Calculated properties

| Crystal | Case | Method | Remark | Result |
|---|---|---|---|---|
| BMe3 adsorbed on bare CoSi2(111), ending in a Si-Co-Si trilayer | adsorbed without dissociation, 0.91/nm² | r²SCAN+rVV10 | - | closest-contact distance between adsorbate C and surface Si atoms not bonded to each other 3.71 Å |
| amorphous SiO2 bearing 4.1 OH per nm², with adsorbed CH3 | adsorbed without dissociation, 0.69/nm² | r²SCAN+rVV10 | one small patch, and a learned potential made the glass; the surface is metastable, as it has a lower form | closest-contact distance between adsorbate C and surface Si atoms not bonded to each other 3.68 Å; largest change in carbon-hydrogen bond length on adsorption 0.002 Å |